First-principles data

HSE06 gives N-decorated O vacancy near the interface of amorphous Al2O3 on amorphous InGa3Zn2O8 (0.8 Å deep in a-InGa3Zn2O8, measured from interface 2) (remark: one site in one model; the passivant doesn't stay bonded at the defect; includes a wider rearrangement of the stack; an unsure charge correction; this method missed its lab check) a transition level above valence band of amorphous InGa3Zn2O8 (+5/+4) of 1.85 eV.